DFT results

We ran SevenNet-l3i5 (machine-learned potential) on the (11-20) surface of Mg2Zn3S2Te3 (R3m) (6.3 Å film) and found that its surface energy is 0.3 J/m2.

When tetragonal C₂CuU(100) surface (P4/nmm) (5.2 Å film) is calculated with r²SCAN (remark: doubtful: it includes the strain energy of another functional's geometry), the surface energy is 2.1 J/m2.

We ran MACE-MPA-0+D3(BJ) (machine-learned potential) on tetragonal CuOSSc(101) surface (P4/nmm) (9.9 Å film) and found that its surface energy is 1.1 J/m2.

When monoclinic S₂Sc₅(001) surface (C2/c) (9.3 Å film) is calculated with GGA-PBEsol, the surface energy is 1.4 J/m2.

When tetragonal HgS₃Sn₂(100) surface (I4/mmm) (8.1 Å film) is calculated with r²SCAN+SOC (remark: doubtful: it includes the strain energy of another functional's geometry), the surface energy is 0.0 J/m2.

When rhombohedral Hf₂InN(11-20) surface (R3m) (4.8 Å film) is calculated with GGA-PBEsol, the surface energy is 1.9 J/m2.

We ran PBEsol+SOC on trigonal Co₂Si₃(0001) surface (P-3m1) (13.9 Å film) (remark: doubtful: it includes the strain energy of another functional's geometry) and found that its surface energy is 1.7 J/m2.

When the (110) surface of KAlTi2O6 (C2/c) (13.5 Å film) is calculated with HSE, the surface energy is 0.6 J/m2.